{"formula": "tetragonal Zn2SeS", "sg": "P-4m2, No. 115", "xc": "RPA@r2SCAN", "energy of mixing from ZnS and ZnSe in the F-43m structure [meV/atom]": 11.46}